r2SCAN ΔSCF on r2SCAN+rVV10 geometries predicts that a Mg atom (bonded to 4 O of the surface) of the adsorbed product of the step O-H* + O-Mg(C5H5)* → (O)2Mg* + CpH (earlier: MgCp2 binds at O-H and loses Cp as CpH) on a-SiO₂ (4.1 OH/nm²) (coverage = 0.69/nm2) (remark: its lab check passed, but had no case like this; one small patch, and a learned potential made the glass; the surface is metastable, as it has a lower form; its calibration, in a metal, may not carry over; the product may have lower forms) has a core-level Mg 2p3/2 binding energy (from the vacuum level of the adsorbate-free surface, calibrated to one measured line) of 57.93 eV.
ωB97M-V//ωB97X-D3(BJ) gives gaseous ZrF4(AsH3) (name: (arsine)tetrafluorozirconium) a root-mean-square radius of the extra electron's orbital in the relaxed anion of 2.3 Å.
LDA predicts that Gd- and Nb-codoped o-HfO₂ (Pca2₁), Gd at 12.5% and Nb at 12.5% of the cation sublattice (stress-free, one Hf₂₄Gd₄Nb₄O₆₄ SQS, homogeneous ferroelectric reversal, oxygen shifting across the cation planes via the Pbcm phase) (remark: not checked against measurements) has a switching barrier of 133.0 meV per formula unit, an energy of the reversed state relative to the start, with the dopants left in place of 0.9 meV per formula unit and a spontaneous polarization (half the charge switched along c) of 66.5 μC/cm².
HISS + transition-state theory with a kT/h prefactor predicts that oxygen vacancy near the a-SiO₂/a-InGaZnO₄ interface (5.5 Å into the amorphous SiO2 from interface 1, total charge +1, reaction: among the atoms of Si-H-Si, a step that breaks O-Si and Si-H and forms In-O, O-H and Si-Si) (remark: one path at one site in one model; a more direct path may be much lower; not checked against measurements) has a log10 of the zero-point-corrected forward rate per second (at 125 °C) of -57.7, a log10 of the zero-point-corrected forward rate per second (at 400 °C) of -28.6, a log10 of the zero-point-corrected reverse rate per second (at 125 °C) of -34.3 and a log10 of the zero-point-corrected reverse rate per second (at 400 °C) of -14.8.
RPBE ΔSCF on r2SCAN+rVV10 geometries gives a Hf atom (bonded to 4 F, and to Ru of the surface) of intact adsorbed HfF4 on pristine Ru(0001) (coverage = 0.99/nm2) (remark: its lab check passed, but had no case like this; its calibration, in a metal, may not carry over; less sure for a transition metal in a compound) a core-level Hf 4f7/2 binding energy (from the Fermi level, calibrated to one measured line) of 15.67 eV.
ωB97M-V//r2SCAN+rVV10 predicts that the reaction Zr* + NH3(g) → Zr(NH3)* at a top Zr atom (originally bonded to already come out onto the surface, 6.4 Å from its site, and has 6 F) on fluorinated m-ZrO₂(-111) with 18.0 F/nm² (reconstructed surface, 1.33 nm² cell) (remark: not checked against measurements; includes a rearrangement of the surface; the surface has many rebuilt forms, and lower ones may exist; the surface is metastable, as it has a lower form) has a reaction energy of the ligand's uptake of -1.44 eV.
LAK on r2SCAN geometries gives an In atom (neighbours O at 2.03, 2.08, 2.16, 2.19 and 2.21 Å; nearest metal Zn at 3.13 Å; 2.21 Å from the defect) at an O vacancy (charge +1; the missing O was bonded to 2 In, 1 Ga and 1 Zn; nearest metals Ga at 1.8 Å, In at 2.2 Å, In at 2.6 Å, Zn at 2.7 Å and Ga at 3.7 Å) in a-InGaZnO (In:Ga:Zn = 3:1:2) (remark: a learned potential made the glass; it may ionize in a larger cell; this form is never the stable one in HSE06) a net s spin on the atom (in its PAW sphere) of 0.001 electrons, a net p spin on the atom (in its PAW sphere) of 0.001 electrons and a net d spin on the atom (in its PAW sphere) of 0.005 electrons.
B2GP-PLYP-D3(BJ)//ωB97X-D3(BJ) gives the gas-phase dissociative ionization e⁻ + c-C3F6O → C3F5O (SMILES FC(F)(F)[C]1OC1(F)F) + F⁺ + 2 e⁻ (parent molecule: hexafluoropropylene oxide) (remark: this method's mean absolute error is over its lab check's limit) a thermochemical threshold energy at 0 K of 22.31 eV.
optB86b-vdW on r2SCAN geometries predicts that Cu migration by the vacancy mechanism in TaC in Fm-3m (on C's site, paired with a vacancy of C) (remark: not checked against measurements) has a solute-vacancy binding energy (positive if they attract) of 0.07 eV.
DD-PBE0 predicts that N on O's site in amorphous In-Ga-Zn oxide (In:Ga:Zn = 3:2:1) (at an O site originally bonded to In at 2.08 Å, In at 2.13 Å, In at 2.27 Å) (remark: a learned potential made the glass; not checked against measurements, and a related check on crystals missed; a single hole may be bound too weakly; one site in one model) has an effective correlation energy U of -0.45 eV.
r2SCAN-D4/SMD//B3LYP-D4 predicts that the reaction of Si(OH)₃(NHCH₃) with H₃PO₄ in aqueous solution to form CH₃(NH₂) and Si(OH)₃(OP(O)(OH)₂) (in pure water, 1 M undissociated molecules, continuum solvation only) (remark: checked against only a few measurements) has a Gibbs energy of reaction at 25 °C of -46.0 kJ/mol.
r2SCAN+rVV10 predicts that one CH4 molecule in a-Si:H (10% H, H₁₂Si₁₀₈ cell) (static structure, most stable location in one simulation box, center-to-nearest-atom distance in undisturbed glass: 2.53 Å, shortest H···H contact: 2.21 Å) (remark: a learned potential made the glass) has a harmonic wavenumber of the guest with the glass held still (13th highest mode) of 150 cm-1, a harmonic wavenumber of the guest with the glass held still (14th highest mode) of 130 cm-1 and a harmonic wavenumber of the guest with the glass held still (15th highest mode) of 90 cm-1.
r2SCAN on r2SCAN+rVV10 geometries predicts that a C atom (bonded to 3 H and C) of intact adsorbed HexSH on clean TiN(100) (coverage = 0.86/nm2) has a Bader charge of C (ground state) of -0.03 e.
r2SCAN ΔSCF on HSE06+D3(BJ) geometries gives a Se atom (bonded to 3 W at 2.50 to 2.55 Å; 3.1 Å from the defect's centre; 1.7 Å into the monolayer WSe2 from the interface) at a Se vacancy (charge -1; spin moment 1 μB; 1.6 Å into the monolayer WSe2 from the interface) in a stack of single-layer WSe₂ with an amorphous HfO₂ overlayer (remark: atoms' shifts narrowly missed their lab check; one small model of the interface; the mean of any spin-split line) a core-level Se 3d binding-energy shift (relative to the same atom without the defect) of -0.32 eV.
HSE06 on r2SCAN geometries gives an In atom (bonded to 6 O; 3.86 Å from the defect) at interstitial H (charge -1; as H on metal; nearest metals Zn at 1.8 Å, In at 1.8 Å, Zn at 3.0 Å, Ga at 3.0 Å and In at 3.0 Å) in a-InGaZnO (In:Ga:Zn = 2:1:2) (remark: such values missed their lab check, which had only other elements; a learned potential made the glass; usually not the lowest form at this charge; includes a lasting rearrangement of the glass) a quadrupole coupling C_Q of ¹¹⁵In of 195 MHz.
r2SCAN+rVV10 predicts that Hf(NEtMe)4 adsorbed on fluorinated wurtzite ZnO(10-10), with 11.9 F per nm² (molecular adsorption, coverage 0.50 nm⁻²) (remark: the surface is metastable, as it has a lower form; a bond of the surface opens) has a net Bader charge on the adsorbate of 0.44 e and a vacuum level shift on adsorption of -1.53 eV.
r2SCAN+rVV10 predicts that hexafluorobutadiene adsorbed on Mo(110), with half a layer of O in threefold hollows (2×1) (coverage 0.89 per nm², intact) (remark: not checked against measurements; a bond of the surface opens) has an adsorption energy (negative if bound) of -1.26 eV.
optB88-vdW//rev-vdW-DF2 predicts that the H₂ adsorbate on Ir(111) precovered with acetylacetonate (acac) at an areal density of 1.9 nm⁻² (1.61 nm² cell, acac: acetylacetonate) (remark: the same calculation in rev-vdW-DF2 missed its lab check on clean surfaces; an adsorbed state may be short-lived) has an adsorption energy (negative if bound) of -0.12 eV.
transition-state theory on ωB97M-V//r2SCAN+rVV10 gives the reaction [C2H3O2]* + RuCp2 → C5H5* + [C2H3O2]Ru(C5H5) (RuCp2 = bis(cyclopentadienyl)ruthenium) at a full inhibitor layer of acetic acid (bound by AcOH + NH2* → C2H3O2* + NH3; 4.3 per nm²) on amorphous Si₃N₄ with surface densities of 4.3 NH₂ and 4.3 NH per nm² (1.16 nm² periodic slab, gas held at 10 Pa) (remark: not checked against measurements; from a constrained structure, not a true saddle; its edge-sharing tetrahedra may be unusually reactive; one patch of a glass that a learned potential made; the slab has a lower form; with estimated vibrations) a log10 of the rate constant of the reaction from the adsorbed state in s⁻¹ (250 °C) of -34.8.
PBEsol predicts that tungsten in Im-3m ((001)[100] shear loading, all other σij = 0) (remark: the same calculation in r2SCAN missed its lab check) has an ideal shear strength (first peak of the true stress) of 29.3 GPa.
PBEsol on HSE06 geometries gives the Feᵢ-Sn_Si complex in silicon-I (charge +1, spin 3/2, about C2v symmetry, nucleus: Sn with 4 Si at 2.53 to 2.61 Å and 1 Fe at 2.76 Å, part of the defect, 2.76 Å from the atom with the most spin) a net spin on the atom (in its Voronoi cell) of 0.051 electrons.
r2SCAN gives Pb_Hf in monoclinic hafnia (total magnetic moment 0 μB for q = 0 and 1 μB for q = -1) (remark: one charge is never the lowest (negative U); the host also self-traps holes; such barriers missed their lab check, and real ones can be far lower) a classical capture barrier from the configuration-coordinate curves (hole capture at charge -1) of 0.69 eV and a Marcus capture barrier (hole capture at charge -1) of 0.53 eV.
PBE0-D3(BJ)//ωB97X-D3(BJ) predicts that the gas-phase protolysis Ir(C2H4)2Cp + HCOOH → Ir(C2H4)2(HCOO) + CpH (remark: the same calculation in ωB97M-V missed its lab check on transition metals' reaction enthalpies) has a reaction enthalpy at 298 K of 106.5 kJ/mol.
r2SCAN on r2SCAN+rVV10 geometries predicts that a C atom (in C2H5; bonded to 2 H and C, and to 2 Rh of the surface) of reacted ZnEt2 (split into C2H5Zn (on Rh) and C2H5 (on Rh)) on pristine Rh(111) (coverage = 1.01/nm2) (remark: other products may be lower) has a Bader charge of C (ground state) of -0.18 e, a Bader charge of C (with the core hole, counting its charge) of -1.04 e and an adsorbate's gain of Bader electrons with the core hole (which overstates the charge transfer) of 0.79.
a collision-limit estimate on ωB97M-V//PBE0-D3(BJ) with Lindemann falloff predicts that the gas-phase reaction iPr-dad → CH3CH(CH3)NCHCHN + CH3CHCH3 (iPr-dad: 1,4-diisopropyl-1,4-diazabutadiene) (remark: not checked against measurements) has a log10 of an upper bound on the rate constant in s⁻¹ (300 °C, in 100 Pa of N2) of -7.9.
ωB97M-V//ωB97X-D3(BJ) gives gaseous Mo(Me-amd)2 (name: bis(N,N'-dimethylacetamidinato)molybdenum) (remark: not checked against measurements; the ion is at best metastable) an adiabatic electron affinity (the anion is rearranged) of -0.81 eV and an anion vertical detachment energy (the anion is rearranged) of 1.19 eV.
r2SCAN gives an O atom (bonded to 3 Ga; 2.67 Å from the defect) at an O vacancy holding two H (charge +2; as one H on metal and a hydroxyl; the missing O was bonded to 3 Ga; nearest metals Ga at 1.8 Å, Ga at 1.8 Å, Ga at 2.6 Å, Ga at 3.1 Å and Ga at 3.5 Å) in Ga₂O₃ (amorphous) (remark: such values missed their lab check; a learned potential made the glass) a quadrupole coupling C_Q of ¹⁷O of 6.26 MHz and a field-gradient asymmetry η of 0.50.
ωB97M-V//ωB97X-D3(BJ) predicts that the reaction AlCl(OSiH₃)⁺(g) → Al(OSiH₃)⁺(g) + Cl(g) (remark: not checked against measurements) has a dissociation energy at 0 K of 4.46 eV.
scalar-relativistic LDA gives a pair of neutral Sc and Ga atoms in vacuum (lowest-lying state found, measured from the free-atom dissociation limit) (remark: not checked against measurements) an interaction energy (0.2 Å apart) of 11835.9 eV, an interaction energy (0.25 Å apart) of 7197.5 eV, an interaction energy (0.3 Å apart) of 4646.0 eV, an interaction energy (0.35 Å apart) of 3170.2 eV, an interaction energy (0.4 Å apart) of 2264.6 eV and an interaction energy (0.45 Å apart) of 1634.6 eV.
PBE0-D3(BJ)//ωB97X-D3(BJ) gives the gas-phase dissociation GeMe3(NEt2) → GeMe3 + NEt2 (remark: not checked against measurements) a bond dissociation energy at 0 K of 3.02 eV.
ωB97M-V//r2SCAN+rVV10 predicts that HI adsorbed on Si0.5Ge0.5(100)-(2×1), with one H on each dimer atom (coverage 0.82 per nm², intact) (remark: not checked against measurements; one random arrangement of the alloy) has an adsorption energy (negative if bound) of -0.22 eV.
r2SCAN-D4/SMD//B3LYP-D4 gives the aqueous cleavage of the In-O bond of [In(OH)3-OSi(OH)3]⁻ (a cluster model of a silicate of In) by HF with H3O⁺ (pathway with the new ligand coordinating to the metal first, 3 additional explicit waters, preformed etchant complex at 1 mol/L) (remark: this method missed its lab check; the change with temperature is unreliable; the metal has fewer neighbors than in many solids, so may react far more easily than its film; the metal may hold too few waters; ωB97M-V's barriers on metals are below measured ones; forms with a further bridge, which can be much lower, were left out) a log10 of the Eyring rate per bond in s⁻¹ (80 °C, 1 mol/L of preassociated etchant) of 7.7.